First-principles data

LAK on r2SCAN geometries gives a Ga atom (neighbours O at 1.83, 1.93, 2.10 and 2.13 Å; H at 1.63 Å; nearest metal Zn at 2.79 Å; 1.63 Å from the defect) at an O vacancy holding two H (charge 0; as two H on metals; the missing O was bonded to 2 In, 1 Ga and 1 Zn; nearest metals Ga at 1.7 Å, Zn at 2.1 Å, In at 2.5 Å, In at 2.8 Å and Ga at 2.9 Å) in amorphous InGaZnO4 of low density (5.53 g/cm³) (remark: such values missed their lab check; a learned potential made the glass) a ⁷¹Ga quadrupolar coupling constant C_Q of 24.7 MHz and an EFG asymmetry parameter η of 0.35.
LAK on r2SCAN geometries predicts that a Ga atom (bonded to 5 O at 1.85 to 1.98 Å) in amorphous-phase Ga2O3 (defect-free, quenched sample 2) (remark: such values missed their lab check; a learned potential made the glass) has a ⁷¹Ga quadrupolar coupling constant C_Q of -6.4 MHz.
HSE06 on r2SCAN geometries predicts that a Ga atom (neighbours O at 1.82, 1.83 and 1.83 Å; H at 1.69 Å; nearest metal Zn at 2.98 Å; 1.69 Å from the defect) at an O vacancy holding two H (charge +2; as one H on metal and a hydroxyl; the missing O was bonded to 2 In, 1 Ga and 1 Zn; nearest metals Ga at 1.7 Å, In at 2.2 Å, Zn at 2.6 Å, In at 2.7 Å and Ga at 3.7 Å) in amorphous In-Ga-Zn oxide (In:Ga:Zn = 1:3:2) (remark: such values missed their lab check; a learned potential made the glass) has a ⁷¹Ga quadrupolar coupling constant C_Q of 17.2 MHz and an EFG asymmetry parameter η of 0.32.